{"formula": "rhombohedral ScAl3O6", "sg": "R3", "case": "Ge-on-Sc substitution, substituted fraction x = 1/4", "xc": "PBEsol", "total magnetic moment per cell [μB]": 1, "maximum site-projected spin moment [μB]": 0.326}
{"formula": "Si2GeSn", "sg": "Pmm2", "case": "Mn substituting for Si (next to 2 Ge and 2 Si), 1 in 16", "xc": "PBEsol", "remark": "doubtful: the moment doesn't fit the electron count, so bands are partly filled on this k-mesh", "total magnetic moment per cell [μB]": 3.249, "maximum site-projected spin moment [μB]": 3.107}
{"formula": "hexagonal SnC", "sg": "P63mc", "case": "neutral C vacancy (site 2 of 3), 36 atoms/cell", "xc": "PBE+D3(BJ)", "total magnetic moment per cell [μB]": 0.000, "maximum site-projected spin moment [μB]": 0.000}
{"formula": "monoclinic ordered In0.5Ga0.5AlO3", "sg": "Cm", "case": "Pb-on-In substitution, substituted fraction x = 1/4", "xc": "r2SCAN+rVV10", "total magnetic moment per cell [μB]": 1, "maximum site-projected spin moment [μB]": 0.140}
{"formula": "bütschliite K2CaC2O6", "case": "Sr-on-K substitution, 25% Sr-doped", "xc": "LDA", "total magnetic moment per cell [μB]": 1.002, "maximum site-projected spin moment [μB]": 0.146}
{"formula": "trigonal ordered GaTe0.25Se0.5S0.25", "sg": "P3m1", "case": "Sb-on-Se substitution (site 1 of 2), substituted fraction x = 1/8", "xc": "PBEsol+D3(BJ)", "remark": "doubtful", "total magnetic moment per cell [μB]": 0.075, "maximum site-projected spin moment [μB]": 0.014}
{"formula": "monoclinic ordered Sn0.5Ge1.5SiN4", "sg": "Pm", "case": "In-on-Ge substitution (site 2 of 3), substituted fraction x = 1/6", "xc": "PW91", "total magnetic moment per cell [μB]": 1, "maximum site-projected spin moment [μB]": 0.233}
{"formula": "alpha-BiFeO3", "case": "Ge-on-Bi substitution, substituted fraction x = 1/6", "xc": "AM05", "remark": "doubtful", "total magnetic moment per cell [μB]": 0.214, "maximum site-projected spin moment [μB]": 3.647}